According to HSE, a complex of a Zn atom occupying a Ga lattice site and an Al atom occupying a Ga lattice site in wurtzite GaN (total spin moment of 1 μB in the 0 charge state and 0 μB in the -1 charge state) (remark: from an extrapolated curve; such values missed their lab check) has a relaxation energy in charge state 0, from the equilibrium geometry of charge state -1 of 0.38 eV and a S (q = 0, from the q = -1 geometry) of 11.
At the HSE level, a complex of an interstitial H atom and a P atom occupying a C lattice site in 4H-SiC (cubic-like C lattice site (k), N↑ − N↓ = 0 at charge +2 and 1 at charge +1 (moments in μB), local-minimum but not lowest-energy structure at charge +1) (remark: one charge is never the lowest (negative U); it has rearranged away from the named sites; the pair isn't bound at some charges; from an extrapolated curve; such values missed their lab check) shows a relaxation energy in charge state +1, from the equilibrium geometry of charge state +2 of 0.49 eV.
At the HISS level, a complex of a Si atom occupying a Hf lattice site and a Si atom occupying a Hf lattice site in m-HfO2 (total spin moment of 1 μB in the +1 charge state and 0 μB in the 0 charge state) (remark: from an extrapolated curve; such values missed their lab check) shows a relaxation energy in charge state +1, from the equilibrium geometry of charge state 0 of 1.51 eV and a S (q = +1, from the q = 0 geometry) of 46.